DFT results

HSE06 run on Al7BN8 (Cm), interstitial Fe, an ordered alloy finished: nearest-neighbour distance d_NN of Fe (neighbour: N), charge +3 = 1.84 Å, nearest-neighbour distance d_NN of Fe (neighbour: N), charge +2 = 1.86 Å, nearest-neighbour distance d_NN of Fe (neighbour: N), charge +1 = 1.86 Å, nearest-neighbour distance d_NN of Fe (neighbour: B), charge 0 = 1.68 Å, nearest-neighbour distance d_NN of Fe (neighbour: B), charge -1 = 1.74 Å, nearest-neighbour distance d_NN of Fe (neighbour: B), charge -2 = 1.81 Å